[r2SCAN with HSE06 band edges] zirconia (ZrO₂) [P4₂/nmc, no. 137], Pt incorporated on the Zr sublattice (PtZr), each chemical potential set to the energy per atom of the pure element (remark: not checked against measurements): defect formation energy at mid-gap = 10.83 eV, thermodynamically stable charge state at EF = E_VBM + Eg/2 = 0.00 e
[r2SCAN with HSE06 band edges] ordered In₀.₁₂₅Al₀.₈₇₅N [Cm, no. 8], Mn incorporated on the Al sublattice (MnAl), at the 4b lattice site of an ordered alloy, with 4 nitrogen neighbours averaging 1.90 Å from the site, atoms exchanged with the pure elemental phases (remark: not checked against measurements): defect formation energy at mid-gap = 2.92 eV, thermodynamically stable charge state at EF = E_VBM + Eg/2 = 0.00 e
[DFT-HSE06] zinc-blende aluminum phosphide, S incorporated on the P sublattice (SP), each chemical potential set to the energy per atom of the pure element (remark: not checked against measurements): defect formation energy at mid-gap = -0.70 eV, thermodynamically stable charge state at EF = E_VBM + Eg/2 = 1 e, defect formation energy at the valence band maximum (q = +1) = -1.84 eV
[r2SCAN with HSE06 band edges + a polaron self-interaction correction] zinc-blende cadmium sulfide [F4̄3m, no. 216], Sb incorporated on the S sublattice (SbS), each chemical potential set to the energy per atom of the pure element (remark: not checked against measurements): defect formation energy at mid-gap = 2.85 eV, thermodynamically stable charge state at EF = E_VBM + Eg/2 = 0.00 e